Calculated properties

formula	system	theory	remark	result
decomposition of surface-bound NH<sub>3</sub> to surface-bound NH<sub>2</sub> and H on Mo(110) with 8.0 coadsorbed O atoms per nm²	A = 1.12 nm²	RPBE//rev-vdW-DF2	-	activation barrier from the adsorbed reactant 1.13 eV; reverse activation barrier from the separately adsorbed products 1.21 eV; energy of the transition state less that on the clean surface, both relative to the gas 0.27 eV
amorphous mixed oxide of indium, gallium and zinc in the atomic proportions 1:1:2	O atom (bonded to 2 In and 2 Zn at 1.96 to 2.28 Å), pristine, quenched model 5	r²SCAN with semicore states	such values missed their lab check; a learned potential made the glass	quadrupole coupling C_Q of ¹⁷O -1.96 MHz
gaseous AlClI⁺	singlet, cation of: chloroiodoaluminium	ωB97X-D3(BJ)	-	harmonic wavenumber (mode 1 of 4 in ascending order) 120 cm-1; harmonic wavenumber (mode 2 of 4 in ascending order) 121 cm-1; harmonic wavenumber (mode 3 of 4 in ascending order) 295 cm-1; harmonic wavenumber (mode 4 of 4 in ascending order) 735 cm-1
β-gallia	B replacing Ga (BGa), tetrahedral Ga site, neutral, B relaxed off the site, 1e20 defects/cm³, axes b < c < a	r²SCAN + T-matrix and Boltzmann transport	this method missed its lab check	lattice thermal conductivity at 300 K (along a) 12.6 W/(m K); lattice thermal conductivity at 300 K (along b) 19.8 W/(m K); lattice thermal conductivity at 300 K (perpendicular to a and b) 15.8 W/(m K)
SiO<sub>2</sub>(101)-supported Cu_4 (α-cristobalite phase, 2.4 –OSiMe3 and 2.4 –OH per nm² of surface)	putative global minimum, unreacted with the surface	HSE06+D3(BJ)//r²SCAN+rVV10	the same calculation in r2SCAN+rVV10 missed its lab check; may include a change of the surface itself; an atom lies within the surface	binding energy per atom against free atoms (positive if bound) 1.79 eV; energy to split into adsorbed clusters of 2 and 2 atoms 0.81 eV
trimethylaluminium adsorbed on the Ge(110) surface with each topmost Ge bonded to a single H	adsorbed without dissociation, 0.74/nm²	r²SCAN+rVV10	-	net Bader charge on the adsorbate -0.01 e; vacuum level shift on adsorption 0.29 eV
hydroxylated α-Al2O3(0001), with 15.3 bridging OH per nm²	N atom (bonded to 2 C and Zr) of intact adsorbed Zr(NMe2)4, coverage 0.73 per nm²	HSE06 ΔSCF on r²SCAN+rVV10 geometries	not checked against measurements	core-level N 1s binding-energy shift (relative to N bonded to 2 C and Zr in gaseous Zr(NMe2)4) -1.38 eV
the gas-phase dissociative electron attachment e⁻ + SiCpF → SiCp + F⁻	-	ωB97M-V//ωB97X-D3(BJ)	not checked against measurements	thermochemical threshold energy at 0 K 3.07 eV
lone manganese adatom on suspended monolayer 1H-WS<sub>2</sub> with one W and three of its coordinating S atoms missing, cut from the upper surface	adsorbed from above, 77-atom sheet supercell	r²SCAN+rVV10	-	highest filled level relative to the vacuum (on the atom's side) -5.69 eV; lowest empty level relative to the vacuum (on the atom's side) -5.38 eV
one H2 molecule on free-standing pristine monolayer 1H-MoSe2	at the bottom of the physisorption potential well	r²SCAN+rVV10	-	distance of its centre of mass from the sheet's mid-plane 5.04 Å; acute angle between the molecule's axis and the sheet's normal 54 degrees; Bader charge of the molecule 0.00 e; shortest distance from the molecule's H to the sheet's Se 3.46 Å; H-H bond length in the molecule 0.743 Å; largest displacement of an atom of the sheet 0.00 Å
amorphous mixed oxide of indium, gallium and zinc in the atomic proportions 4:1:1	O atom (neighbours Zn at 2.05 Å (which has 4 O), Ga at 2.05 Å (5 O), In at 2.17 Å (5 O), In at 2.23 Å (5 O)), melt-quench model no. 4, without defects, 1 eV smearing, energy calibration from the experimental ZnO peak position	r²SCAN with half a core hole	not checked against measurements; a learned potential made the glass	peak cross-section of the O K-edge absorption (1st of 3 peaks) 1.06 Mb; peak cross-section of the O K-edge absorption (2nd of 3 peaks) 0.86 Mb; peak cross-section of the O K-edge absorption (3rd of 3 peaks) 0.75 Mb
polar orthorhombic ZrO<sub>2</sub> (space group Pca2_1) with compensating V_O on 3.12% of O sites and La on 12.5% of cation sites, the dopants filling adjacent cation planes normal to the b axis in turn	stress-free Zr<sub>28</sub>La<sub>4</sub>O<sub>62</sub> supercell, lowest-barrier unconstrained polarization reversal pathway found in 32 f.u.	PBEsol	not checked against measurements	switching barrier 32.5 meV per formula unit
Ru-site Cu at the [1-10] symmetric tilt Σ3 (112) grain boundary in CsCl-type RuAl	substitutional at the most open Ru site, one solute per 0.87 nm²	r2SCAN	not checked against measurements; the host has moments that may be an artifact	segregation energy from a substitutional site in bulk RuAl (negative if bound) 0.05 eV
atomic H adsorbed on Ru(0001) precovered with 1.3 C6H6 per nm²	1.59 nm² cell	optB88-vdW//rev-vdW-DF2	the same calculation in rev-vdW-DF2 missed its lab check on clean surfaces; the clean surface's cell may differ in width	change in adsorption energy from the clean surface (positive if weaker) 0.02 eV
substitutional F on the O site in amorphous In-Ga-O (In:Ga = 3:1)	parent site O, CN = 4: Ga (1.85 Å), In (2.17, 2.31, 2.32 Å)	HSE06 (relaxed in HSE06)	a learned potential made the glass; not checked against measurements; one site in one model	reaction energy of filling the O vacancy (negative if favourable) (from ½F2, charge 0 when empty and +1 when filled, Fermi level at the conduction band minimum) -4.24 eV; reaction energy of filling the O vacancy (negative if favourable) (from ½F2, charge +2 when empty and +1 when filled, Fermi level at the conduction band minimum) -4.34 eV
the aqueous cleavage of the Si-Si bond of SiH3-SiH3 (a cluster model of silicon) by water (helped by NH3)	3 further explicit waters, etchant at 1 mol/L, associative path	DLPNO-CCSD(T)/CBS//B3LYP-D4 plus ωB97M-V/SMD solvation	this method missed its lab check	Gibbs energy of the product complex relative to the separated reactants (25 °C) -43.5 kJ/mol